tetragonal CaHfCd₂Sn₄ (P4/mmm, #123) / PET-OMAD-S (machine-learned potential) / lowest optical phonon at the zone centre (negative if imaginary) 66.35 cm⁻¹
CuPt-ordered InGaP₂ / GGA-PBEsol / volume 22.7 Å³ per atom